Relaxed structures from a DFT study of an adatom of N on free-standing monolayer MoSi2N4

They can include metastable forms and reference structures, such as a clean host or a free molecule. Learned potentials proposed many of the starting structures, and made any amorphous part.

A slab (Mo36N145Si72, charge +2, net moment 1 μB), relaxed in r2SCAN+rVV10:
253
Lattice="17.3378 0 0 -8.6689 15.015 0 0 0 23" pbc="T T F"
N 1.445 0.831 7.434
N 4.333 0.833 7.426
N 7.223 0.834 7.417
N 10.113 0.834 7.414
N 13.004 0.834 7.414
N 15.894 0.834 7.423
N 0.001 3.334 7.422
N 2.889 3.333 7.425
N 5.779 3.336 7.419
N 8.668 3.337 7.415
N 11.558 3.337 7.413
N 14.449 3.337 7.414
N -1.444 5.839 7.415
N 1.446 5.838 7.419
N 4.335 5.838 7.419
N 7.224 5.84 7.417
N 10.114 5.84 7.415
N 13.003 5.84 7.414
N -2.89 8.343 7.417
N 0.001 8.342 7.417
N 2.891 8.341 7.418
N 5.781 8.343 7.419
N 8.67 8.343 7.419
N 11.558 8.343 7.417
N -4.337 10.847 7.424
N -1.446 10.845 7.418
N 1.445 10.844 7.417
N 4.337 10.845 7.419
N 7.228 10.847 7.425
N 10.114 10.847 7.427
N -5.782 13.349 7.436
N -2.893 13.348 7.424
N -0.001 13.347 7.417
N 2.89 13.347 7.415
N 5.782 13.348 7.422
N 8.672 13.349 7.434
Si 0 1.667 7.908
Si 2.889 1.666 7.911
Si 5.779 1.668 7.899
Si 8.669 1.669 7.895
Si 11.558 1.669 7.893
Si 14.448 1.669 7.895
Si -1.444 4.171 7.896
Si 1.445 4.169 7.901
Si 4.334 4.17 7.9
Si 7.224 4.171 7.896
Si 10.114 4.171 7.894
Si 13.003 4.171 7.893
Si -2.889 6.674 7.894
Si 0.001 6.673 7.897
Si 2.89 6.673 7.898
Si 5.78 6.674 7.897
Si 8.669 6.674 7.896
Si 11.559 6.674 7.895
Si -4.335 9.177 7.898
Si -1.445 9.176 7.897
Si 1.446 9.176 7.898
Si 4.336 9.176 7.898
Si 7.225 9.177 7.9
Si 10.114 9.177 7.9
Si -5.781 11.68 7.911
Si -2.89 11.679 7.899
Si 0 11.679 7.897
Si 2.891 11.679 7.897
Si 5.781 11.68 7.901
Si 8.671 11.681 7.911
Si -7.225 14.182 7.923
Si -4.336 14.182 7.911
Si -1.446 14.181 7.898
Si 1.445 14.181 7.894
Si 4.335 14.181 7.896
Si 7.226 14.182 7.908
N 5.78 1.667 9.643
N 8.668 1.669 9.638
N 11.557 1.669 9.636
N 14.447 1.67 9.638
N -1.445 4.172 9.639
N 1.445 4.17 9.644
N 4.334 4.169 9.643
N 7.224 4.171 9.639
N 10.113 4.172 9.637
N 13.002 4.172 9.636
N -2.889 6.674 9.637
N 0.001 6.674 9.64
N 2.89 6.673 9.642
N 5.78 6.674 9.64
N 8.669 6.674 9.639
N 11.558 6.674 9.638
N -4.335 9.176 9.641
N -1.444 9.176 9.64
N 1.446 9.176 9.641
N 4.335 9.176 9.642
N 7.226 9.178 9.643
N 10.116 9.177 9.643
N -2.888 11.678 9.642
N 0.001 11.678 9.64
N 2.89 11.678 9.64
N 5.78 11.679 9.644
N -1.445 14.182 9.641
N 1.445 14.181 9.637
N 4.334 14.181 9.639
N 0.002 1.665 9.651
N 2.887 1.662 9.654
N -5.781 11.683 9.654
N 8.673 11.685 9.654
N -7.226 14.182 9.671
N -4.339 14.181 9.654
N 7.228 14.182 9.651
Mo 0.002 -0.001 10.908
Mo 5.783 0 10.882
Mo 8.671 0.001 10.877
Mo 11.558 0.001 10.875
Mo 14.445 0.003 10.877
Mo 1.443 2.504 10.885
Mo 4.335 2.501 10.883
Mo 7.225 2.503 10.879
Mo 10.113 2.504 10.875
Mo 13.001 2.504 10.875
Mo 15.889 2.505 10.877
Mo -2.891 5.006 10.875
Mo 0 5.006 10.88
Mo 2.89 5.005 10.881
Mo 5.78 5.005 10.879
Mo 8.669 5.005 10.877
Mo 11.558 5.005 10.875
Mo -4.334 7.506 10.877
Mo -1.444 7.507 10.878
Mo 1.445 7.508 10.88
Mo 4.335 7.508 10.88
Mo 7.225 7.508 10.879
Mo 10.114 7.507 10.879
Mo -5.777 10.008 10.882
Mo -2.887 10.008 10.881
Mo 0.001 10.01 10.88
Mo 2.89 10.01 10.88
Mo 5.78 10.01 10.881
Mo 8.671 10.011 10.883
Mo -7.226 12.523 10.91
Mo -4.328 12.509 10.881
Mo -1.442 12.512 10.881
Mo 1.446 12.513 10.878
Mo 4.334 12.513 10.88
Mo 7.222 12.514 10.886
Mo -5.789 15.012 10.91
N -0.01 1.681 12.117
N 2.893 1.675 12.124
N 5.783 1.669 12.122
N 8.671 1.67 12.116
N 11.557 1.67 12.113
N 14.443 1.672 12.114
N -1.449 4.174 12.115
N 1.444 4.174 12.121
N 4.337 4.172 12.119
N 7.225 4.171 12.117
N 10.114 4.171 12.115
N 13.001 4.172 12.113
N -2.89 6.672 12.115
N 0 6.674 12.118
N 2.89 6.674 12.119
N 5.78 6.673 12.117
N 8.67 6.673 12.117
N 11.559 6.672 12.116
N -4.331 9.169 12.119
N -1.443 9.174 12.119
N 1.446 9.176 12.119
N 4.335 9.176 12.119
N 7.225 9.174 12.119
N 10.115 9.173 12.122
N -5.767 11.678 12.12
N -2.885 11.676 12.122
N 0.003 11.678 12.119
N 2.89 11.679 12.118
N 5.777 11.678 12.122
N 8.665 11.673 12.124
N -4.328 14.171 12.12
N -1.437 14.182 12.119
N 1.447 14.182 12.115
N 4.33 14.184 12.115
N 7.209 14.184 12.118
N -7.229 14.184 12.201
Si -5.755 11.597 13.832
Si -4.252 14.201 13.832
Si -0.015 1.692 13.856
Si 2.884 1.681 13.863
Si 5.786 1.675 13.865
Si 8.673 1.671 13.858
Si 11.558 1.671 13.856
Si 14.442 1.672 13.858
Si -1.45 4.178 13.858
Si 1.444 4.175 13.866
Si 4.337 4.176 13.862
Si 7.226 4.173 13.86
Si 10.114 4.171 13.858
Si 13.001 4.171 13.856
Si -2.887 6.667 13.858
Si 0.002 6.673 13.862
Si 2.891 6.674 13.862
Si 5.78 6.673 13.86
Si 8.669 6.671 13.86
Si 11.558 6.669 13.858
Si -4.321 9.151 13.861
Si -1.437 9.17 13.862
Si 1.449 9.174 13.862
Si 4.335 9.175 13.862
Si 7.221 9.172 13.862
Si 10.112 9.167 13.865
Si -2.874 11.67 13.864
Si 0.009 11.675 13.862
Si 2.892 11.677 13.862
Si 5.776 11.677 13.866
Si 8.656 11.677 13.863
Si -1.416 14.182 13.861
Si 1.452 14.182 13.858
Si 4.326 14.182 13.858
Si 7.196 14.183 13.856
Si -7.263 14.204 14.067
N 4.338 0.833 14.343
N 7.231 0.836 14.342
N 10.115 0.835 14.338
N 12.999 0.836 14.337
N 15.884 0.84 14.335
N 1.428 0.908 14.338
N 2.895 3.348 14.344
N 5.782 3.34 14.343
N 8.67 3.338 14.339
N 11.557 3.338 14.337
N 14.444 3.34 14.337
N -0.009 3.356 14.342
N -1.444 5.842 14.341
N 1.447 5.843 14.343
N 4.337 5.842 14.342
N 7.225 5.839 14.34
N 10.114 5.838 14.339
N 13.004 5.838 14.338
N -2.879 8.33 14.343
N 0.005 8.34 14.343
N 2.892 8.341 14.342
N 5.778 8.339 14.342
N 8.668 8.338 14.343
N 11.561 8.336 14.342
N -4.311 10.814 14.347
N -1.434 10.838 14.345
N 1.45 10.841 14.343
N 4.333 10.841 14.343
N 7.218 10.834 14.344
N 10.117 10.843 14.343
N -5.686 13.293 14.296
N -2.852 13.342 14.347
N 0.016 13.343 14.343
N 2.888 13.345 14.341
N 5.759 13.346 14.342
N 8.597 13.325 14.338
N -6.386 13.697 15.587

A slab (Mo36N145Si72, charge +2, net moment 1 μB), relaxed in r2SCAN+rVV10:
253
Lattice="17.3378 0 0 -8.6689 15.015 0 0 0 23" pbc="T T F"
N 1.446 0.834 7.289
N 4.335 0.835 7.293
N 7.224 0.835 7.293
N 10.114 0.835 7.293
N 13.002 0.834 7.288
N 15.893 0.834 7.288
N 0.001 3.337 7.288
N 2.89 3.337 7.292
N 5.779 3.337 7.292
N 8.669 3.337 7.293
N 11.558 3.337 7.292
N 14.448 3.338 7.288
N -1.445 5.84 7.289
N 1.445 5.839 7.293
N 4.335 5.839 7.293
N 7.224 5.839 7.292
N 10.113 5.839 7.293
N 13.003 5.839 7.293
N -2.89 8.342 7.292
N 0 8.342 7.292
N 2.89 8.342 7.293
N 5.78 8.342 7.293
N 8.669 8.342 7.293
N 11.558 8.342 7.293
N -4.335 10.844 7.292
N -1.445 10.844 7.292
N 1.445 10.844 7.292
N 4.335 10.844 7.293
N 7.224 10.844 7.292
N 10.113 10.844 7.293
N -5.778 13.346 7.29
N -2.889 13.347 7.292
N 0 13.347 7.292
N 2.889 13.346 7.29
N 5.779 13.346 7.289
N 8.669 13.346 7.289
Si 0.001 1.669 7.765
Si 2.891 1.669 7.771
Si 5.78 1.669 7.773
Si 8.668 1.669 7.773
Si 11.558 1.669 7.771
Si 14.447 1.669 7.764
Si -1.445 4.172 7.765
Si 1.446 4.171 7.771
Si 4.335 4.171 7.773
Si 7.224 4.171 7.773
Si 10.113 4.171 7.773
Si 13.002 4.171 7.77
Si -2.89 6.674 7.771
Si 0 6.674 7.772
Si 2.89 6.673 7.773
Si 5.78 6.673 7.773
Si 8.669 6.673 7.773
Si 11.558 6.673 7.773
Si -4.335 9.176 7.773
Si -1.445 9.176 7.772
Si 1.445 9.176 7.773
Si 4.335 9.175 7.773
Si 7.224 9.175 7.773
Si 10.113 9.175 7.773
Si -5.779 11.678 7.772
Si -2.89 11.678 7.772
Si 0 11.678 7.772
Si 2.889 11.678 7.772
Si 5.78 11.677 7.771
Si 8.669 11.677 7.771
Si -7.223 14.18 7.767
Si -4.334 14.181 7.772
Si -1.445 14.181 7.773
Si 1.444 14.181 7.772
Si 4.333 14.18 7.766
Si 7.224 14.18 7.765
N 0.003 1.67 9.509
N 2.889 1.671 9.515
N 5.779 1.67 9.516
N 8.669 1.67 9.516
N 11.56 1.671 9.515
N 14.445 1.67 9.509
N -1.445 4.172 9.509
N 1.447 4.168 9.515
N 4.335 4.171 9.516
N 7.224 4.171 9.516
N 10.114 4.171 9.516
N 13.002 4.168 9.515
N -2.89 6.673 9.514
N 0.001 6.672 9.514
N 2.891 6.672 9.516
N 5.78 6.673 9.516
N 8.669 6.673 9.516
N 11.558 6.672 9.516
N -4.335 9.175 9.515
N -1.445 9.175 9.515
N 1.446 9.175 9.515
N 4.336 9.176 9.516
N 7.224 9.176 9.516
N 10.112 9.176 9.516
N -5.781 11.678 9.515
N -2.89 11.679 9.515
N 0.001 11.679 9.515
N 2.891 11.678 9.515
N 5.782 11.678 9.515
N 8.666 11.678 9.516
N -7.224 14.18 9.51
N -4.335 14.182 9.515
N -1.445 14.182 9.515
N 1.445 14.182 9.514
N 4.334 14.18 9.51
N 7.224 14.178 9.51
Mo -1.445 2.506 10.743
Mo -8.666 15.013 10.744
Mo 5.776 15.013 10.744
Mo 2.89 0.001 10.755
Mo 5.779 0.001 10.756
Mo 8.669 0.001 10.756
Mo 11.558 0.001 10.754
Mo 1.446 2.503 10.758
Mo 4.335 2.504 10.757
Mo 7.224 2.503 10.757
Mo 10.113 2.504 10.757
Mo 13.002 2.504 10.757
Mo -2.891 5.005 10.754
Mo 0.001 5.005 10.754
Mo 2.891 5.005 10.757
Mo 5.78 5.005 10.757
Mo 8.668 5.005 10.757
Mo 11.557 5.005 10.757
Mo -4.335 7.507 10.756
Mo -1.445 7.507 10.755
Mo 1.446 7.507 10.756
Mo 4.335 7.507 10.757
Mo 7.224 7.507 10.757
Mo 10.113 7.507 10.757
Mo -5.78 10.01 10.756
Mo -2.89 10.01 10.755
Mo 0 10.01 10.755
Mo 2.89 10.01 10.756
Mo 5.78 10.009 10.757
Mo 8.668 10.009 10.757
Mo -7.225 12.512 10.755
Mo -4.335 12.513 10.755
Mo -1.445 12.513 10.755
Mo 1.446 12.513 10.755
Mo 4.335 12.512 10.755
Mo 7.224 12.511 10.758
N -0.025 1.655 11.996
N 2.89 1.668 12.001
N 5.779 1.669 11.998
N 8.669 1.669 11.998
N 11.558 1.668 12
N 14.473 1.655 11.996
N -1.445 4.167 11.993
N 1.444 4.172 12
N 4.335 4.171 11.999
N 7.224 4.171 11.998
N 10.113 4.171 11.999
N 13.004 4.172 12
N -2.89 6.672 11.997
N 0 6.672 11.997
N 2.89 6.673 11.998
N 5.78 6.673 11.998
N 8.669 6.673 11.998
N 11.558 6.673 11.998
N -4.335 9.176 11.997
N -1.445 9.175 11.996
N 1.445 9.176 11.997
N 4.335 9.176 11.998
N 7.224 9.175 11.999
N 10.114 9.176 11.998
N -5.78 11.679 11.997
N -2.89 11.679 11.996
N 0 11.679 11.996
N 2.891 11.679 11.997
N 5.778 11.678 12.001
N 8.67 11.678 12.001
N -7.227 14.183 11.994
N -4.335 14.182 11.997
N -1.445 14.181 11.997
N 1.446 14.182 11.997
N 4.338 14.183 11.994
N 7.224 14.21 11.997
Si 0.089 1.72 13.687
Si 2.912 1.673 13.738
Si 5.785 1.669 13.738
Si 8.664 1.669 13.738
Si 11.536 1.673 13.738
Si 14.359 1.72 13.687
Si -1.445 4.182 13.726
Si 1.46 4.188 13.738
Si 4.341 4.174 13.739
Si 7.224 4.172 13.739
Si 10.108 4.174 13.739
Si 12.988 4.188 13.738
Si -2.89 6.678 13.736
Si 0.001 6.679 13.736
Si 2.893 6.677 13.738
Si 5.78 6.673 13.739
Si 8.668 6.673 13.739
Si 11.555 6.677 13.738
Si -4.334 9.176 13.737
Si -1.445 9.177 13.736
Si 1.444 9.176 13.737
Si 4.332 9.171 13.738
Si 7.224 9.169 13.739
Si 10.116 9.171 13.738
Si -5.775 11.675 13.737
Si -2.888 11.677 13.736
Si -0.001 11.678 13.736
Si 2.885 11.675 13.736
Si 5.772 11.656 13.738
Si 8.677 11.656 13.738
Si 7.224 14.077 13.688
Si -7.214 14.175 13.727
Si -4.329 14.179 13.736
Si -1.445 14.18 13.737
Si 1.44 14.179 13.736
Si 4.324 14.175 13.726
N 1.453 0.834 14.225
N 4.341 0.832 14.225
N 7.224 0.833 14.223
N 10.108 0.832 14.225
N 12.996 0.834 14.225
N 0.004 3.344 14.225
N 2.892 3.338 14.225
N 5.78 3.336 14.223
N 8.668 3.336 14.223
N 11.556 3.338 14.225
N 14.444 3.344 14.225
N -1.445 5.839 14.22
N 1.446 5.846 14.225
N 4.335 5.84 14.223
N 7.224 5.839 14.223
N 10.114 5.84 14.223
N 13.002 5.845 14.225
N -2.889 8.343 14.221
N -0.001 8.343 14.221
N 2.888 8.342 14.223
N 5.778 8.341 14.223
N 8.67 8.341 14.223
N 11.56 8.342 14.223
N -4.333 10.844 14.221
N -1.445 10.844 14.22
N 1.443 10.844 14.221
N 4.329 10.84 14.225
N 7.224 10.841 14.225
N 10.119 10.84 14.225
N -5.779 13.347 14.221
N -2.889 13.345 14.221
N -0.001 13.345 14.221
N 2.89 13.347 14.221
N 5.775 13.339 14.225
N 8.673 13.34 14.225
N 15.893 0.835 14.317
N 15.893 0.848 15.712

A slab (Mo36N145Si72, charge +1, net moment 2 μB), relaxed in r2SCAN+rVV10:
253
Lattice="17.3378 0 0 -8.6689 15.015 0 0 0 23" pbc="T T F"
N 1.446 0.834 7.288
N 4.334 0.835 7.292
N 7.224 0.835 7.292
N 10.114 0.835 7.292
N 13.002 0.834 7.288
N 15.893 0.834 7.288
N 0.001 3.337 7.288
N 2.89 3.337 7.291
N 5.779 3.337 7.291
N 8.669 3.337 7.291
N 11.558 3.337 7.291
N 14.448 3.337 7.288
N -1.445 5.84 7.289
N 1.445 5.839 7.292
N 4.335 5.839 7.291
N 7.224 5.839 7.291
N 10.113 5.839 7.291
N 13.003 5.839 7.292
N -2.89 8.342 7.291
N 0 8.342 7.291
N 2.89 8.342 7.292
N 5.779 8.342 7.291
N 8.669 8.342 7.291
N 11.558 8.342 7.292
N -4.335 10.844 7.291
N -1.445 10.844 7.291
N 1.445 10.844 7.291
N 4.335 10.844 7.292
N 7.224 10.844 7.291
N 10.113 10.844 7.292
N -5.778 13.346 7.289
N -2.889 13.347 7.291
N 0 13.347 7.291
N 2.889 13.346 7.289
N 5.779 13.346 7.288
N 8.669 13.346 7.288
Si 0.001 1.669 7.772
Si 2.891 1.669 7.778
Si 5.78 1.669 7.78
Si 8.668 1.669 7.78
Si 11.557 1.669 7.778
Si 14.447 1.669 7.772
Si -1.445 4.173 7.773
Si 1.446 4.171 7.778
Si 4.335 4.171 7.78
Si 7.224 4.171 7.78
Si 10.113 4.171 7.78
Si 13.002 4.172 7.778
Si -2.89 6.674 7.779
Si 0 6.674 7.779
Si 2.891 6.674 7.78
Si 5.78 6.673 7.78
Si 8.669 6.673 7.78
Si 11.558 6.674 7.78
Si -4.335 9.176 7.78
Si -1.445 9.176 7.78
Si 1.445 9.176 7.78
Si 4.335 9.175 7.78
Si 7.224 9.175 7.78
Si 10.113 9.175 7.78
Si -5.779 11.678 7.779
Si -2.889 11.678 7.78
Si 0 11.678 7.78
Si 2.889 11.678 7.779
Si 5.779 11.677 7.778
Si 8.669 11.677 7.778
Si -7.223 14.18 7.773
Si -4.333 14.181 7.779
Si -1.445 14.181 7.78
Si 1.444 14.181 7.779
Si 4.333 14.18 7.773
Si 7.224 14.179 7.772
N 0.003 1.67 9.512
N 2.889 1.671 9.518
N 5.779 1.669 9.518
N 8.669 1.669 9.518
N 11.56 1.671 9.518
N 14.445 1.67 9.512
N -1.445 4.172 9.513
N 1.447 4.169 9.518
N 4.335 4.171 9.518
N 7.224 4.171 9.518
N 10.114 4.171 9.518
N 13.002 4.169 9.518
N -2.89 6.673 9.517
N 0.001 6.673 9.517
N 2.89 6.673 9.518
N 5.78 6.673 9.518
N 8.669 6.673 9.518
N 11.558 6.673 9.518
N -4.335 9.176 9.518
N -1.445 9.175 9.517
N 1.445 9.176 9.518
N 4.335 9.176 9.518
N 7.224 9.176 9.518
N 10.113 9.176 9.518
N -5.78 11.678 9.517
N -2.89 11.679 9.517
N 0 11.679 9.517
N 2.891 11.678 9.517
N 5.782 11.678 9.518
N 8.666 11.678 9.518
N -7.223 14.18 9.513
N -4.335 14.182 9.517
N -1.445 14.182 9.518
N 1.445 14.182 9.517
N 4.334 14.18 9.513
N 7.224 14.178 9.512
Mo -1.445 2.506 10.749
Mo -8.666 15.013 10.749
Mo 5.776 15.013 10.749
Mo 2.891 0.001 10.76
Mo 5.78 0 10.761
Mo 8.669 0 10.761
Mo 11.557 0.001 10.76
Mo 1.447 2.504 10.763
Mo 4.336 2.503 10.762
Mo 7.224 2.503 10.762
Mo 10.113 2.503 10.762
Mo 13.001 2.504 10.763
Mo -2.891 5.006 10.76
Mo 0.001 5.006 10.76
Mo 2.891 5.006 10.762
Mo 5.78 5.005 10.762
Mo 8.668 5.005 10.762
Mo 11.557 5.006 10.762
Mo -4.335 7.508 10.761
Mo -1.445 7.507 10.761
Mo 1.445 7.508 10.761
Mo 4.335 7.507 10.762
Mo 7.224 7.507 10.762
Mo 10.113 7.507 10.762
Mo -5.78 10.01 10.761
Mo -2.89 10.01 10.761
Mo 0 10.01 10.761
Mo 2.89 10.01 10.761
Mo 5.779 10.009 10.763
Mo 8.669 10.009 10.763
Mo -7.224 12.511 10.76
Mo -4.335 12.513 10.761
Mo -1.445 12.513 10.761
Mo 1.445 12.513 10.761
Mo 4.335 12.511 10.76
Mo 7.224 12.51 10.763
N -0.025 1.654 12.003
N 2.891 1.668 12.008
N 5.779 1.669 12.006
N 8.669 1.669 12.006
N 11.558 1.668 12.008
N 14.473 1.654 12.003
N -1.445 4.167 12.001
N 1.445 4.172 12.008
N 4.335 4.171 12.007
N 7.224 4.171 12.007
N 10.113 4.171 12.007
N 13.004 4.172 12.008
N -2.89 6.672 12.005
N 0 6.672 12.005
N 2.89 6.673 12.007
N 5.78 6.673 12.007
N 8.669 6.673 12.007
N 11.558 6.673 12.006
N -4.335 9.176 12.006
N -1.445 9.175 12.005
N 1.445 9.176 12.006
N 4.335 9.176 12.007
N 7.224 9.175 12.007
N 10.114 9.176 12.007
N -5.78 11.679 12.005
N -2.89 11.679 12.005
N 0 11.679 12.005
N 2.891 11.679 12.005
N 5.778 11.678 12.008
N 8.67 11.678 12.008
N -7.227 14.183 12.001
N -4.335 14.182 12.005
N -1.445 14.181 12.006
N 1.446 14.182 12.005
N 4.338 14.183 12.001
N 7.224 14.21 12.003
Si 0.092 1.721 13.691
Si 2.913 1.673 13.741
Si 5.785 1.669 13.742
Si 8.663 1.669 13.742
Si 11.535 1.673 13.741
Si 14.357 1.721 13.691
Si -1.445 4.183 13.73
Si 1.461 4.189 13.742
Si 4.341 4.175 13.742
Si 7.224 4.172 13.743
Si 10.107 4.175 13.742
Si 12.988 4.189 13.742
Si -2.891 6.679 13.74
Si 0.001 6.679 13.74
Si 2.893 6.678 13.742
Si 5.78 6.673 13.743
Si 8.668 6.673 13.743
Si 11.555 6.678 13.742
Si -4.334 9.176 13.741
Si -1.445 9.178 13.741
Si 1.444 9.176 13.741
Si 4.333 9.171 13.742
Si 7.224 9.168 13.743
Si 10.116 9.171 13.742
Si -5.775 11.675 13.74
Si -2.888 11.677 13.741
Si -0.001 11.677 13.741
Si 2.885 11.675 13.74
Si 5.772 11.656 13.742
Si 8.676 11.656 13.742
Si 7.224 14.075 13.691
Si -7.214 14.175 13.73
Si -4.329 14.179 13.74
Si -1.445 14.18 13.741
Si 1.44 14.179 13.74
Si 4.324 14.175 13.73
N 1.453 0.834 14.235
N 4.341 0.832 14.237
N 7.224 0.833 14.235
N 10.107 0.832 14.237
N 12.995 0.834 14.235
N 0.004 3.344 14.236
N 2.893 3.339 14.236
N 5.781 3.337 14.235
N 8.668 3.336 14.235
N 11.555 3.339 14.236
N 14.444 3.344 14.236
N -1.445 5.839 14.232
N 1.446 5.846 14.237
N 4.335 5.84 14.235
N 7.224 5.839 14.235
N 10.113 5.84 14.235
N 13.002 5.846 14.237
N -2.889 8.343 14.233
N -0.001 8.343 14.233
N 2.888 8.342 14.235
N 5.778 8.341 14.235
N 8.67 8.341 14.235
N 11.56 8.342 14.235
N -4.333 10.844 14.233
N -1.445 10.844 14.232
N 1.444 10.844 14.233
N 4.329 10.84 14.237
N 7.224 10.841 14.236
N 10.119 10.84 14.237
N -5.78 13.347 14.232
N -2.889 13.346 14.233
N -0.001 13.345 14.233
N 2.89 13.347 14.232
N 5.775 13.339 14.235
N 8.673 13.339 14.235
N 15.893 0.834 14.325
N 15.893 0.838 15.712
